Simulation summary

formula, case, theory, result
InGaAs2, "Ga primary knock-on atom (PKA), CuAu-ordered ZB, knock-on atom with 4 As neighbours, 144-atom box at 0 K, recoil direction [0.79 -1 -0.08], 30° off the nearest bond, undeflected path passing 0.6 Å from the Ga atom 4.1 Å ahead", r2SCAN molecular dynamics, maximum PKA displacement at a recoil energy of 6.91 eV 2.19 Å; maximum PKA displacement at a recoil energy of 8.29 eV 2.59 Å; maximum PKA displacement at a recoil energy of 9.95 eV 3.05 Å; maximum PKA displacement at a recoil energy of 11.9 eV 3.86 Å; maximum PKA displacement at a recoil energy of 13.1 eV 4.35 Å; maximum PKA displacement at a recoil energy of 14.3 eV 5.42 Å
MoS2, "S primary knock-on atom (PKA), 2H polytype, coordinated by 3 Mo, 150-atom supercell, T = 0 K, r2SCAN+rVV10 lattice parameters, recoil direction about 3° from [10-10] and 65° from the direction to a bonded neighbor, impact parameter 1.4 Å with the Mo atom 3.7 Å ahead", r2SCAN molecular dynamics, maximum PKA displacement at a recoil energy of 6.91 eV 1.49 Å; maximum PKA displacement at a recoil energy of 9.95 eV 2.35 Å; maximum PKA displacement at a recoil energy of 11.9 eV 2.81 Å; maximum PKA displacement at a recoil energy of 14.3 eV 3.31 Å; maximum PKA displacement at a recoil energy of 15.7 eV 3.95 Å; maximum PKA displacement at a recoil energy of 17.2 eV 4.65 Å
AlF3, "Al primary knock-on atom (PKA), 176-atom α-AlF3 supercell at 0 K, 6-fold F-coordinated recoil atom, v ∥ [1 -0.14 -0.86 -0.18], 22° to the nearest bond, b = 0.5 Å for the F atom 4.1 Å ahead", r2SCAN molecular dynamics, maximum PKA displacement at a recoil energy of 11.9 eV 0.98 Å; maximum PKA displacement at a recoil energy of 17.2 eV 1.46 Å; maximum PKA displacement at a recoil energy of 20.6 eV 2.05 Å; maximum PKA displacement at a recoil energy of 24.8 eV 2.35 Å; maximum PKA displacement at a recoil energy of 29.7 eV 2.65 Å; maximum PKA displacement at a recoil energy of 35.7 eV 3.22 Å